When CdIn2SnAs4 (space group I-42m) is calculated with r2SCAN+rVV10, the free path beyond which half of the heat is carried at 300 K by the Boltzmann equation in r2SCAN is 309.6 nm and the share of the heat-carrying phonons' scattering that is by four-phonon collisions at 300 K by the Boltzmann equation in r2SCAN is 23.4 %.
We ran r2SCAN+rVV10 on ScGe3Te6 (space group P21/m) and found that its free path beyond which half of the heat is carried at 300 K by the Boltzmann equation in r2SCAN is 7.8 nm and its share of the heat-carrying phonons' scattering that is by four-phonon collisions at 300 K by the Boltzmann equation in r2SCAN is 10.0 %.